When the tetragonal phase of ZrO$_2$ (space group P42/nmc) with N and Cl substituted on 1.56% and 1.56% of the anion sites, respectively (no applied stress or strain, modeled with a Zr$_{32}$O$_{62}$NCl cell) is calculated with HSE06 on r2SCAN+rVV10 geometries (remark: the same calculation in r2SCAN+rVV10 missed its lab check), the energy referenced to the polar Pca21 structure is 38.6 meV per formula unit. When monoclinic HfO$_2$, space group P21/c, with Mg on 6.25% and W on 6.25% of cation sites (zero pressure, one Hf$_{28}$Mg$_2$W$_2$O$_{64}$ SQS) is calculated with PBEsol (remark: not checked against measurements), the energy referenced to the polar Pca21 structure is -54.5 meV per formula unit. When tetragonal (P42/nmc) ZrO$_2$ co-doped with 3.12 at.% Mg and 3.12 at.% Mo (cation basis) (zero pressure, one Zr$_{30}$MgMoO$_{64}$ SQS) is calculated with LDA (remark: the same calculation in r2SCAN+rVV10 missed its lab check), the energy referenced to the polar Pca21 structure is -1.7 meV per formula unit. We ran r2SCAN+rVV10 on tetragonal (P42/nmc) ZrO2 with La on 3.12% of the cation sites and H on 1.56% of the anion sites (stress-free, one quasi-random Zr31LaO63H cell) (remark: this method missed its lab check) and found that its energy referenced to the polar Pca21 structure is 31.5 meV per formula unit. We ran PBEsol on antipolar orthorhombic (Pbca) ZrO$_2$ co-doped with 6.25 cat.% Y and 3.12 cat.% Mo (zero pressure, one Zr$_{29}$Y$_2$MoO$_{64}$ SQS) (remark: not checked against measurements) and found that its energy referenced to the polar Pca21 structure is -10.7 meV per formula unit. When tetragonal (P42/nmc) ZrO$_2$ co-doped with 3.12 at.% Ga and 3.12 at.% V (cation basis) (zero pressure, one Zr$_{30}$GaVO$_{64}$ SQS) is calculated with r²SCAN (remark: the same calculation in r2SCAN+rVV10 missed its lab check), the energy referenced to the polar Pca21 structure is -4.6 meV per formula unit. When tetragonal (P42/nmc) HfO2 with S on 6.25% of the anion sites (stress-free, Hf32O60S4 cell) is calculated with r²SCAN (remark: the same calculation in r2SCAN+rVV10 missed its lab check; the tetragonal cell is distorted, and is tetragonal only on average), the energy referenced to the polar Pca21 structure is 44.6 meV per formula unit. When (Sc, H)-codoped ZrO$_2$ in the antipolar Pbca structure (6.25% cation and 3.12% anion substitution, respectively) (zero pressure, one Zr$_{30}$Sc$_2$O$_{62}$H$_2$ SQS) is calculated with r²SCAN (remark: not checked against measurements), the energy referenced to the polar Pca21 structure is -8.4 meV per formula unit. We ran r2SCAN+rVV10 on antipolar orthorhombic (Pbca) ZrO$_2$ co-doped with 3.12 cat.% Ca and 6.25 cat.% Nb (zero pressure, one Zr$_{29}$Nb$_2$CaO$_{64}$ SQS) (remark: not checked against measurements) and found that its energy referenced to the polar Pca21 structure is -14.1 meV per formula unit. We ran LDA on scandium- and vanadium-codoped HfO$_2$, space group Pbcn (No. 60), cation-site fractions 9.38% Sc and 9.38% V (zero pressure, one Hf$_{26}$Sc$_3$V$_3$O$_{64}$ SQS) (remark: not checked against measurements) and found that its energy referenced to the polar Pca21 structure is 72.7 meV per formula unit. When monoclinic (P21/c) ZrO2 with Ho on 12.5% of the cation sites and compensating vacancies on 3.12% of the O sites (stress-free, one quasi-random Zr28Ho4O62 cell) is calculated with HSE06 on r2SCAN+rVV10 geometries (remark: not checked against measurements; a more distorted form of the stress-free polar phase is lower), the energy referenced to the polar Pca21 structure is -53.5 meV per formula unit. We ran r2SCAN+rVV10 on monoclinic HfO$_2$, space group P21/c, with Sr on 6.25% and W on 6.25% of cation sites (zero pressure, one Hf$_{28}$Sr$_2$W$_2$O$_{64}$ SQS) (remark: not checked against measurements) and found that its energy referenced to the polar Pca21 structure is -23.9 meV per formula unit.